DFT results

| Crystal | Symmetry | Functional | r2SCAN band gap before spin-orbit correction [eV] |
|---|---|---|---|
| Na2LiI3 | Immm | r²SCAN | 4.67 |